DFT results

## trigonal intermetallic Ru$_{2}$PtCu$_{4}$Al$_{3}$ [P3m1, no. 156], on the lattice of Co2PtCu4Al3
BEEF-vdW results
density of states within about 0.2 eV of the Fermi energy: 0.734 states/eV per atom

## cubic intermetallic ScPtCuGa [F$\bar{4}$3m, no. 216]
DFT-LDA results
E$_{form}$: -0.7 eV atom⁻¹